First-principles data

Compound; Space group; System; Theory; Remark; Result
orthorhombic Sc2InN3; Immm; neutral antisite scandium on the indium sublattice (Sc_In), 30-atom cell, from the pure elements; LDA; doubtful: it includes the strain energy of another functional's geometry; E_form -4.62 eV
rhombohedral TiCrI6; R3; two-dimensional crystal, 1 layer; PBE+D3(BJ); doubtful: the gap is so narrow that the bands may be crossed or inverted; calculated band-gap energy 0.04 eV
Pb2SeTe; Pmc21; (110) surface, 6.3 Å film; PBE; -; ionization potential 4.49 eV
(001) rock-salt ScN surface; -; 11.2 Å film; LDA; doubtful: it includes the strain energy of another functional's geometry; γ_surf 1.53 J m-2
(100) orthorhombic WMoGe2Si2 surface; Cmmm; 7.0 Å film; PBE; -; electronic DOS in a window of about ±0.2 eV centered on the Fermi energy 0.689 states/eV per atom
RhAl3; P4/mmm; (110) surface, 8.1 Å film; PBE; -; electronic DOS in a window of about ±0.2 eV centered on the Fermi energy 0.560 states/eV per atom
tetragonal TiVMnFe; P4mm; -; SevenNet-0 (machine-learned potential); -; average volume per atom 12.3 A^3/atom
(111) diamond-cubic Ge surface; -; 16.6 Å film, hydrogen-capped; LDA; -; calculated direct band gap 0.476 eV
trigonal La2PI2; P-3m1; two-dimensional crystal, 3 layers; PBE+D3; -; electronic DOS in a window of about ±0.2 eV centered on the Fermi energy 0.359 states/eV per atom
trigonal AuCoAs2; P-3m1; neutral arsenic-site vacancy (V_As), 36-atom cell, from the pure elements; PBE; -; E_form 1.05 eV
In3GaAs4; Pm; -; PET-MAD-S 1.6 (machine-learned potential); -; formation energy per atom -0.37 eV per atom
(10-10) hexagonal BiPd surface; P6_3/mmc; 14.7 Å film; PBEsol; -; "mean distance to the closest neighbouring atom 2.795 Å; film thickness measured between the outermost atomic centers 13.11 Å; shortest interatomic distance d_min 2.782 Å"
rhombohedral Ga3Al4P7; R3m; substitutional lead on the gallium site (Pb_Ga) (site 3 of 3), 1 in 9; r²SCAN; doubtful; "net spin magnetic moment per cell 0.250 Bohr magnetons; largest single-site spin moment (m_max) 0.027 Bohr magnetons"
hexagonal ThCu2; P6/mmm; neutral argon interstitial (Ar_i), 36-atom cell, Cu-rich; PBEsol; -; E_form 5.53 eV
B2 CaTl; -; -; r²SCAN; -; electronic DOS in a window of about ±0.4 eV centered on the Fermi energy 0.458 states/eV per atom
monoclinic Mo2SeTe3; Pm; -; PBE+D3(BJ); -; formation energy per atom -0.32 eV per atom